First-principles data

- 2H-WSe$_2$, under 6 GPa: DFT-LDA theoretical band gap 0.59 eV; vs observed: WSe2 (2H, P63/mmc) at ambient pressure: band gap = 1.2 eV (bulk, indirect)